compound	symmetry	case	theory	remark	formation energy E_f [eV]
YAuSi	P63/mmc	neutral Y vacancy, 24-atom cell, from the pure elements	PET-OMAD-S (machine-learned potential)	-	4.05
Fe6SiGe2	P31m	neutral Fe vacancy (V_Fe) (4-fold site), 27-atom supercell, elemental reference states	GGA-PBEsol	-	0.94
CuIn2Bi2	C2/c	neutral In interstitial (In_i), 30-atom supercell, elemental reference states	HSE	doubtful: it includes the strain energy of another functional's geometry	1.12
ordered Sc0.625In0.375N	Pmmm	neutral Sc vacancy (V_Sc) (site 2 of 2), 32-atom supercell, elemental reference states	GGA-PBEsol	-	9.26
Sr3Bi2S4Te2	R-3m	neutral Bi-on-Te antisite, 33-atom cell, from the pure elements	r²SCAN+D3(BJ)-ATM	-	1.45
In6Ga2As7Sb	Cm	neutral As vacancy (V_As) (site 5 of 7), 48-atom supercell, elemental reference states	GGA-PBEsol	doubtful	2.23
TiNb2WC2	Pm	neutral W vacancy (V_W) (site 2 of 2), 24-atom supercell, elemental reference states	SevenNet-0 (machine-learned potential)	-	3.19
RuNi3Si4	R3	neutral Si vacancy (V_Si) (next to 5 Ni, 2 Ru and 6 Si), 32-atom supercell, elemental reference states	PET-OMat-S (machine-learned potential)	-	0.44
CuGeAsTe	R3m	neutral Ge vacancy, 28-atom cell, from the pure elements	GGA-PBEsol	-	1.00
NbVMo8Si6	C2	neutral Si vacancy (next to 8 Mo, 1 Nb and 1 V), 32-atom cell, from the pure elements	HSE	doubtful: it includes the strain energy of another functional's geometry	3.54
Cd2Zn4S5Se	Cm	neutral Cd interstitial (Cd_i), 36-atom supercell, elemental reference states	r²SCAN+D3(BJ)	-	3.52
ordered Mg0.25Zn0.75Se	P-43m	neutral Zn vacancy (V_Zn), 32-atom supercell, elemental reference states	r²SCAN+rVV10	-	3.96
La2MnZnN	P4/mmm	neutral Zn-on-La antisite, 30-atom cell, from the pure elements	LDA	doubtful: it includes the strain energy of another functional's geometry	3.05
TaNb5V2C4	Pm	neutral V vacancy (site 1 of 2), 24-atom cell, from the pure elements	HSE	doubtful: it includes the strain energy of another functional's geometry	4.95
Hg3S2F2	I213	neutral Hg vacancy, 28-atom cell, from the pure elements	r²SCAN	doubtful: the cell, or its vacuum, may be too small for this result	1.84
ScInCrF6	C2	neutral F interstitial (F_i), 27-atom supercell, elemental reference states	r²SCAN	-	-4.29